First-principles data

compound, space group, functional, result
monoclinic LaTaOF6, "P21, monoclinic", r²SCAN, bulk modulus B0 42 GPa
tetragonal CsYTe4, "P4/nmm, tetragonal", r2SCAN+rVV10, calculated energy gap 0.0 eV